First-principles data

With rev-vdW-DF2//r2SCAN+rVV10, we obtain for the reaction [C6H4N3]H* + Hf(NMe2)4 → [C6H4N3]Hf(NMe2)3* + HNMe2 (Hf(NMe2)4 = tetrakis(dimethylamido)hafnium) at a full inhibitor layer of benzotriazole (bound by benzotriazole → C6H5N3*; 1.9 per nm²) on clean Ru(0001) (1.57 nm² cell) (remark: not checked against measurements; a higher saddle may lie on the way) a transition-state energy relative to the separated reactants of -0.53 eV and a reaction barrier from the adsorbed state of 0.45 eV. With BEEF-vdW on rescaled rev-vdW-DF2 geometries, we obtain for the Si-terminated (112) slab of tetragonal WSi2 with C substituted at one Si site 4.4 Å below the surface (remark: the same calculation in rev-vdW-DF2 missed its lab check on pure metals) a C-on-Si formation energy E_form (chemical potentials: gas-phase CH4 − 2 H2 for C, elemental solid for Si) of 4.64 eV. With DD-r2SCAN, we obtain for a Mg–vacancy defect pair (MgSi–VO) in quartz (SiO2) (space group P3_221) (in its lowest form at each charge) (remark: the supercell may bias an open shell's anisotropy; not checked against measurements) a biaxial strain coefficient of the formation energy ((001) plane, tensile strain positive) in charge state -1, Fermi energy at the valence-band maximum of -96 meV/%, a strain derivative of the defect formation energy for uniaxial stress along [100] (tensile strain positive), charge state -1, E_F at the VBM, minimum over defect orientations of -69 meV/% and a max ∂E_form/∂ε for [100] uniaxial stress, tension positive, maximum taken over orientations, charge state q = -1, ε_F = VBM of 0 meV/%. With DFT-r2SCAN, we obtain for a Si–Si defect pair (SiGa–SiGa) in ZnGaInO4 (space group P2/m) (Ga and Zn ordered in rows, charge +2, Ci but nearly C2h symmetry, local vibrational mode: the 4th highest of 8) a proportion of the mode's vibrational kinetic energy localized on one O neighbor 1.66 Å from the Si of the defect (5th highest of 6 such neighbors) of 0.09 and a proportion of the mode's vibrational kinetic energy localized on one O neighbor 1.66 Å from the Si of the defect (6th highest of 6 such neighbors) of 0.09. With optB88-vdW//rev-vdW-DF2, we obtain for the reaction TaH3(Cp)* → TaH3* + (Cp)* on N-terminated ε-TaN(10-11) (remark: this method puts whole depositions too far uphill) a reaction energy relative to isolated adsorbed species, without coadsorbate interactions of 0.84 eV. With r2SCAN+rVV10//rev-vdW-DF2, we obtain for the reaction Ir(MeCp)(cod)* + H* → Ir(cod)* + MeCpH* on Ir(211) (MeCpH: 1-methylcyclopentadiene, cod: 1,5-cyclooctadiene) (remark: the same calculation in rev-vdW-DF2 missed its lab check; a much lower path may exist) a barrier height from the separately adsorbed reactants of 1.59 eV. Calculations on the gas-phase reaction Ti(GeH3)(NMe2)3 → Ti(NMe2)3 + GeH3 with r2SCAN-D4//PBE0-D3(BJ) (remark: not checked against measurements) yield a BDE at 298 K of 247.2 kJ/mol. With rev-vdW-DF2//r2SCAN+rVV10, we obtain for the removal of one surface atom as RhO2(g) on initially bare Rh(100), after adsorbing 3.5 O per nm² (1.15 nm² cell) (remark: not checked against measurements; an upper bound) a removal energy at the easiest site found, with any ligands taken from the surface of 6.73 eV.